| Crystal | Case | Theory | Remark | Result |
|---|---|---|---|---|
| S at a subsurface interstitial site of Rh(111) | 1.8 × 10¹⁴ S atoms/cm², most stable position down to a depth of 2.15 Å | rev-vdW-DF2 | a host atom moved far off its site | signed vertical distance of S above the clean slab's top atoms -0.24 angstrom; shortest S–Rh distance 2.09 angstrom; Bader charge on S -0.20 e |
| single sulfur atom substituted into the aluminum lattice 4.7 Å beneath the (111) face | - | rev-vdW-DF2 | - | signed vertical distance of S above the clean slab's top atoms -3.98 angstrom; S displacement from the ideal lattice site 0.72 angstrom; shortest S–Al distance 2.40 angstrom; Bader charge on S -1.64 e; maximum host-atom displacement Δr_max 0.14 angstrom |
| one sulfur atom incorporated on the silicon sublattice of NiSi at 2.5 Å below the Ni/Si-terminated (111) face | lattice constants ordered b < a < c | rev-vdW-DF2 | - | signed vertical distance of S above the clean slab's top atoms -2.49 angstrom; S displacement from the ideal lattice site 0.06 angstrom; shortest S–Ni distance 2.19 angstrom; Bader charge on S -0.53 e; maximum host-atom displacement Δr_max 0.11 angstrom |
| S in place of one Al atom 2.8 Å below the Al-terminated RuAl(100) surface | - | rev-vdW-DF2 | - | signed vertical distance of S above the clean slab's top atoms -2.92 angstrom; S displacement from the ideal lattice site 0.10 angstrom; shortest S–Ru distance 2.36 angstrom; Bader charge on S -0.49 e; maximum host-atom displacement Δr_max 0.23 angstrom |
| S* on Si-terminated CoSi2(111) | lowest-energy site at a coverage of 2.0 S/nm² | rev-vdW-DF2 | - | signed vertical distance of S above the clean slab's top atoms 1.47 angstrom; shortest S–Co distance 2.29 angstrom; shortest S–Si distance 2.32 angstrom; Bader charge on S -0.89 e |
| S_Si in RhSi(011) (MnP type, Si termination, depth 4.2 Å) | lattice constants ordered b < a < c | rev-vdW-DF2 | run without spin, though it may be magnetic | signed vertical distance of S above the clean slab's top atoms -4.21 angstrom; S displacement from the ideal lattice site 0.14 angstrom; shortest S–Rh distance 2.40 angstrom; shortest S–Si distance 2.77 angstrom; Bader charge on S -0.40 e; maximum host-atom displacement Δr_max 0.19 angstrom |
| S_Ni defect at a site 4.0 Å under the (111) surface of ferromagnetically ordered Ni | - | rev-vdW-DF2 | - | signed vertical distance of S above the clean slab's top atoms -4.05 angstrom; S displacement from the ideal lattice site 0.22 angstrom; shortest S–Ni distance 2.29 angstrom; Bader charge on S -0.51 e; change in the slab's magnetic moment -1.6 μB; maximum host-atom displacement Δr_max 0.04 angstrom |
| saddle-point configuration for an inward S hop at the (Al,Sc)-terminated Al3Sc(111) surface | sulfur coverage 1.1 nm⁻², connecting the most favorable sites at most 2.15 Å and 2.15–4.3 Å beneath the surface | rev-vdW-DF2 | the saddle leads to a state with a displaced host atom | signed vertical distance of S above the clean slab's top atoms -3.42 angstrom; shortest S–Al distance 2.27 angstrom; shortest S–Sc distance 2.37 angstrom; Bader charge on S -2.02 e |
| one S atom filling a single Ir vacancy 0.6 Å beneath the Si-terminated (011) facet of IrSi | b < a < c setting, S relaxes off-site | rev-vdW-DF2 | - | signed vertical distance of S above the clean slab's top atoms 0.89 angstrom; S displacement from the ideal lattice site 1.70 angstrom; shortest S–Si distance 2.23 angstrom; shortest S–Ir distance 2.38 angstrom; Bader charge on S -0.74 e; maximum host-atom displacement Δr_max 0.42 angstrom |